Computed values

With HLE17, we obtain for tetragonal Ba2S [P4/nmm] a density of states N(E) averaged over approximately E_F ± 0.4 eV of 0.855 states/eV per atom.
Calculations on neutral Au on the Y site (Au_Y) (next to 4 Al and 3 Au) in orthorhombic Y4Au3Al [Pmm2] (32-atom supercell, referenced to the pure elements) with r²SCAN+SOC (remark: doubtful: it includes the strain energy of another functional's geometry) yield a defect formation energy of 0.76 eV.